Calculated properties

monoclinic ordered In$_{0.5}$Al$_{0.5}$P$_{0.5}$As$_{0.5}$ [Pm] | DFT-PBEsol | average electron effective mass 0.09 mₑ
monoclinic HfTi$_{2}$C$_{3}$ [C2/m] | SevenNet-l3i5 (machine-learned potential) (remark: without LO-TO splitting) | highest-frequency Γ mode without LO–TO splitting 741 cm-1
orthorhombic ordered Ba$_{1.5}$Sr$_{0.5}$ZrO$_{4}$ [Amm2], under uniaxial strain of +3% in the [001] direction | DFT-PBEsol | strain-induced change in total energy 7.051 meV/atom | applied uniaxial stress (σ > 0 for tension) 4.621 GPa
rhombohedral Bi2Se3 [R-3m], +3% biaxial strain in the (0001) plane, other dimensions held | PBE+D3(BJ) | softest optical mode frequency at q = 0 (negative if unstable) 39.65 cm-1
NdNi3C [Pm-3m] | DFT-PBEsol | magnetic moment 0.48 μB per atom
elemental silicon-XII, uniaxial ε_[0001] = +1%, ε$_{⊥}$ = 0 | DFT-PBE | strain-induced change in total energy 0.746 meV/atom | applied uniaxial stress (σ > 0 for tension) 1.320 GPa
trigonal CdAl$_{2}$SnO$_{6}$ [P-3m1], -0.75% (0001) biaxial strain | r2SCAN+D3(BJ) | softest optical mode frequency at q = 0 (negative if unstable) 57.95 cm-1
rhombohedral MnFe$_{3}$ [R-3m], +1% (11-20) biaxial strain | AM05 | magnetic moment 1.84 μB per atom